First-principles data

Compound  System  Theory  Remark  Electric quadrupole coupling constant C_Q of the O-17 nucleus [MHz]
low-density a-InGaZnO₄ (ρ = 5.53 g/cm³)  O atom (bonded to 2 In and 1 Zn; 3.96 Å from the defect) at an O vacancy holding one H (charge -1; as H on metal; the missing O was bonded to 3 In and 1 Zn; nearest metals In at 1.7 Å, Zn at 2.0 Å, In at 2.5 Å, In at 2.7 Å and In at 2.8 Å)  LAK on r2SCAN geometries  such values missed their lab check; a learned potential made the glass; it may ionize in a larger cell; metals trap two of the electrons, and in HSE06 such forms are almost never as stable as charge +1  4.56